H solutes at the symmetric Σ11 (113)[1-10] tilt boundary in fcc Rh, 1.19 solute atoms per nm²
functional: r²SCAN
remark: this method missed its lab check
segregation energy at the most stable site, relative to the most stable site in bulk Rh (negative = bound): -0.17 eV